Q: What does hybrid DFT (HSE06) give for MgTiN2 [Pmmn]?
A: The theoretical band gap is 1.81 eV.